Calculated properties

crystal & space group & case & method & remark & density of states within about 0.4 eV of the Fermi level [states/eV per atom] \\
\hline
orthorhombic NbIr & Pmma, orthorhombic & vanadium substituting for Nb (site 2 of 2), 1 in every 12 substituted & HISS & - & 0.578 \\
luzonite (Cu3AsS4) & - & P substituting for As (P_As), 1 in every 4 substituted & r2SCAN meta-GGA & doubtful: the average over energy may be far from the value at the Fermi level itself, and can even change the other way & 0.150 \\